Simulation summary

Crystal & Symmetry & System & Method & Remark & Result \\
\hline
amorphous indium gallium oxide with an atomic In:Ga ratio of 1:1 & - & O atom (bonded to 4 In; 3.79 Å from the defect) at interstitial H (charge +1; as a hydroxyl; nearest metals Ga at 2.5 Å, Ga at 2.7 Å, In at 2.7 Å, In at 2.7 Å and Ga at 2.8 Å) & r2SCAN & such values missed their lab check; a learned potential made the glass; the sign means little, as η is near 1 & ¹⁷O C_Q 2.60 MHz; asymmetry ηQ of the quadrupole coupling tensor 0.92 \\
gaseous ZrBr & - & - & r2SCAN-D4//PBE0-D3(BJ) & spin-orbit coupling is treated only roughly; a ground state's spin is unsure & broken-symmetry (BS) doublet energy referenced to the quartet 23.2 kJ mol⁻¹ \\
thin SiOCH layer, melted and quenched, on top of an hcp-Ru(10-10) surface & - & overlayer: 63 atoms/nm², samples averaged: 2, as-cut top interlayer distance: 0.78 Å, surface cell: 92 Å² & r2SCAN + Boltzmann transport & this method missed its lab check; a learned potential made the layer & diffuse scattering fraction 1 - p (0 for specular scattering) 0.813; direction-averaged (ρ − ρ_bulk)·d per surface of a thick film 5.50 μΩ cm nm; resistivity size-effect coefficient per surface, Δρ × t, thick-film limit, transport along [1-210] 7.48 μΩ cm nm; resistivity size-effect coefficient per surface, Δρ × t, thick-film limit, transport along [0001] 3.53 μΩ cm nm \\
oxygen vacancy near the a-Al2O3/a-InGa3Zn2O8 interface & - & a-InGa3Zn2O8 side, 3.9 Å from interface 2, local coordination 2 Ga + 1 Zn & HSE06 & one site in one model; a lower structure may be missing; this method missed its lab check & defect effective U parameter centered on charge state +1 -1.32 eV \\
bare Mo(110) & - & reaction GaCl3 → GaCl2* + Cl* at a full inhibitor layer of aniline (bound by aniline → C6H6N* + ½ H2; 2.6 per nm²), less one molecule per cell,, 1.54 nm² cell & rev-vdW-DF2//r2SCAN+rVV10 & not checked against measurements; other bonds change too & reaction energy from the separated reactants to the adsorbed products -3.96 eV \\
amorphous InGaZnO4 & - & O atom (bonded to 2 Ga and 1 Zn; 3.97 Å from the defect) at an O vacancy holding one H (charge -1; as H on metal; the missing O was bonded to 1 In and 3 Ga; nearest metals Ga at 2.0 Å, Ga at 2.2 Å, Ga at 2.5 Å, In at 2.5 Å and In at 2.9 Å) & r2SCAN & not checked against measurements; a learned potential made the glass; metals trap two of the electrons, and in HSE06 such forms are almost never as stable as charge +1; without the cell's charged background, about 0.2 eV higher per unit of positive charge; with the core hole its sign may differ & O 1s XPS binding energy shift (initial-state approximation) referenced to the mean of all O sites in the defect-free film -0.11 eV; ΔEB(O 1s, initial state) with respect to the same site in the defect-free cell -0.13 eV \\
isolated slab with 8 metal-atom layers built from bulk P21/c Hf0.5Zr0.5O2 in the (110) orientation & - & Hf and Zr on alternating planes, each surface covered with 4 H2O per 38 Å² cell & r2SCAN+rVV10 & not checked against measurements; some molecules are loosely bound and turn easily; sensitive to the arrangement of H & ECN of cation layer 7 from the higher-vacuum-level face 6.8; ECN of cation layer 8 from the higher-vacuum-level face 6.6 \\
reaction Rh(C2H4)2(Cp)* + H* → Rh(C2H4)2* + CpH* on Rh(211) & - & - & harmonic transition-state theory on RPBE//rev-vdW-DF2 & a pose with a barely broken bond is lower; only an estimate, as no saddle converged & log10 of the reverse rate constant in s⁻¹ at 300 °C, per site at unit coverages -9.6 \\
cubic ordered In0.75Al0.25As & P-43m, #215 & point defect Ru_In, ordered alloy, at the chemical-potential limit that minimizes the defect formation energy, μ_Ru = -0.63 eV and μ_In = -0.34 eV referenced to the elements & r2SCAN+rVV10 with HSE06 band edges & not converged with the cell's size; not checked against measurements & E_form at the VBM (q = +2) 2.21 eV \\
gas-phase ligand exchange SiH3N(CH3)2 + AlI3 → SiH3I + Al(N(CH3)2)I2 & - & - & collision-limit rate theory on PBE0-D3(BJ)//ωB97X-D3(BJ) & not checked against measurements; no saddle was found, and the real rate may be far lower; the pair may be trapped as a complex & log10 of an upper limit on the rate constant (cm³ molecule⁻¹ s⁻¹) at 100 °C in the high-pressure limit -12.0; log10 of an upper limit on the rate constant (cm³ molecule⁻¹ s⁻¹) at 200 °C in the high-pressure limit -11.5; log10 of an upper limit on the rate constant (cm³ molecule⁻¹ s⁻¹) at 300 °C in the high-pressure limit -11.2; log10 of an upper limit on the rate constant (cm³ molecule⁻¹ s⁻¹) at 400 °C in the high-pressure limit -11.0 \\
disordered RuO2 layer on Ru(0001), with 3.8 OH per nm² (a model of ruthenium's native oxide) & - & reaction BuPO3H2 → O2P(OH)Bu* + H* (by O-H scission; BuPO3H2 = butylphosphonic acid), 1.57 nm² cell & optB88-vdW//r2SCAN+rVV10 & r2SCAN+rVV10 missed its lab check on barriers; a lower path may exist; a structure isn't fully relaxed; its electronic state is in doubt; one patch of a glass that a learned potential made & TS energy relative to separated reactants -1.73 eV \\
ring-opening of surface-bound cyclo[C(C)CCHCHCH] into CCHCHCHCC* on the aluminum/scandium-terminated (111) facet of Al3Sc & - & - & r2SCAN+rVV10//rev-vdW-DF2 & the same calculation in rev-vdW-DF2 missed its lab check & forward activation barrier from the adsorbed reactant 0.86 eV \\
gas-phase dissociation Sn(NEtMe) → Sn + NEtMe & - & - & r2SCAN-D4//ωB97X-D3(BJ) & not checked against measurements; an atom's spin-orbit lowering may be too small & bond dissociation energy at 0 K 2.40 eV \\
a free-standing (101) film of 6 cation layers cut from polar orthorhombic (Pmn21) HfO2 & - & indexed on a 3.4 × 5.1 × 3.8 Å cell, 1×2 cell, with 1 × (O²⁻ added on the positive face and O²⁻ taken off on the negative face) per 52 Å² cell & r2SCAN+rVV10 & not checked against measurements; it may have no barrier to the lower form; only metastable & mean cation–anion bond length in cation layer 1 (numbered from the positively polarized face) 2.061 angstrom; mean cation–anion bond length in cation layer 2 (numbered from the positively polarized face) 2.126 angstrom; mean cation–anion bond length in cation layer 3 (numbered from the positively polarized face) 2.128 angstrom; mean cation–anion bond length in cation layer 4 (numbered from the positively polarized face) 2.143 angstrom; mean cation–anion bond length in cation layer 5 (numbered from the positively polarized face) 2.128 angstrom; mean cation–anion bond length in cation layer 6 (numbered from the positively polarized face) 2.037 angstrom \\
NiAl & Pm-3m & Cu on Ni's site & r2SCAN + defect scattering theory & not checked against measurements & residual resistivity per atomic percent in the dilute limit 0.735 μΩ cm per at.% \\
amorphous SiO2 with 4.1 OH per 100 Å² of surface & - & reaction O-H* + Hf(MeCp)2Me(OMe) → O-Hf(MeCp)2(OMe)* + CH4 (Hf(MeCp)2Me(OMe) = methoxo(methyl)bis(methylcyclopentadienyl)hafnium) at a full inhibitor layer of bis(dimethylamino)dimethylsilane (bound by SiMe2(NMe2)2 + H* → SiC4H12N* + C2H7N; 2.1 per nm²), 1.45 nm² periodic slab model & rev-vdW-DF2//r2SCAN+rVV10 & not checked against measurements; one patch of a glass that a learned potential made; the slab has a lower form & TS energy relative to separated reactants 0.66 eV; activation energy from the adsorbed state 1.54 eV; ΔETS = ETS(with inhibitor) − ETS(without inhibitor), best site on each surface 1.38 eV; reaction energy from the separated reactants to the adsorbed products 0.07 eV; reaction energy including product desorption, relative to the separated reactants -0.75 eV \\
a-In–Ga–Zn–O with cation ratio In:Ga:Zn = 1:3:2 & - & O atom (bonded to 2 Ga and 1 Zn at 1.84 to 1.90 Å), sample 1, generated by quenching, no defect introduced & LAK on r2SCAN geometries & such values missed their lab check; a learned potential made the glass & ¹⁷O C_Q 4.96 MHz \\
beta-Si3N4 & - & point defect Si_i, charge +3, spin 1/2, about Cs symmetry, nucleus: Si with 4 N at 1.64 to 1.81 Å and 2 Si at 2.44 to 2.46 Å, part of the defect, 2.46 Å from the atom with the most spin & HSE06 & the isotropic part lacks core polarization & ²⁹Si A-tensor principal component of least magnitude -3.05 MHz; intermediate-magnitude principal value of the ²⁹Si hyperfine tensor -3.62 MHz; ²⁹Si A-tensor eigenvalue of greatest magnitude -3.89 MHz \\
a-In–Ga–Zn–O with cation ratio In:Ga:Zn = 4:2:3 & - & O atom (bonded to 1 In, 1 Ga and 1 Zn; 2.91 Å from the defect) at an O vacancy (charge 0; the missing O was bonded to 3 In; nearest metals In at 1.6 Å, In at 2.0 Å, In at 2.2 Å, Ga at 3.0 Å and Zn at 3.2 Å) & r2SCAN & not checked against measurements; a learned potential made the glass; with the core hole its sign may differ & O 1s XPS binding energy shift (initial-state approximation) referenced to the mean of all O sites in the defect-free film 0.01 eV; ΔEB(O 1s, initial state) with respect to the same site in the defect-free cell 0.08 eV \\
reaction WCl6(g) + 5/3 Si3H8(g) → WSi2(s) + 3 SiCl2(g) + 20/3 H2(g) & - & - & ωB97M(2) with measured sublimation enthalpies and rev-vdW-DF2's formation energy of the solid & the same calculation in ωB97M-V missed its lab check & enthalpy change of the reaction at 298 K -1.74 eV \\
H_i in a-In-Ga-Zn-O (In:Ga:Zn = 1:3:6) & - & sample #4, 154 atoms & HSE06 (relaxed in HSE06) + transition-state theory with r2SCAN prefactors & a learned potential made the glass; the activation energy is too high, to judge by measurements & Ea of defect diffusion in charge state +1, 100–400 °C 1.00 eV; log10 of the diffusion pre-exponential factor D0 in cm²/s, charge state +1, 100 to 400 °C -1.4 \\
diamond cubic Si & Fd-3m & interstitial H next to interstitial N, charge 0, atom: Si with 4 Si at 2.32 to 2.37 Å, 3.1 Å from the defect & r2SCAN ΔSCF & such values missed their lab check; one k-point can split like atoms by about 0.3 eV; the frozen core may make Si's shifts 10 to 20% too large & Si 2p BE shift vs. pristine crystal -0.22 eV; initial-state component of the silicon 2p XPS chemical shift, referenced to the defect-free host -0.21 eV; screening contribution to the Si 2p binding-energy shift with respect to the pristine crystal -0.01 eV \\
gas-phase reaction SnH3(OMe) → SnH4 + HCHO & - & - & PBE0-D3(BJ) & not checked against measurements & reaction enthalpy at 298 K 103.8 kJ mol⁻¹; reaction entropy at a temperature of 298 K and a pressure of 1 bar 125 J/(mol K) \\
oxidation by aqueous H2O2 of the Si–H bond in SiGe modeled as a SiH2(GeH3)–H cluster & - & explicit solvation by 3 extra waters, 1 molar etchant, oxidation in more than one elementary step & ωB97M-V/C-PCM//B3LYP-D4 & this method missed its lab check; in ωB97M-V/SMD it lies below a neighboring minimum, so is no barrier from that side & first transition-state Gibbs energy referenced to infinitely separated reactants (silicon–oxygen bond formation and 2 hydrogen transfers, 25 °C) 109.6 kJ mol⁻¹ \\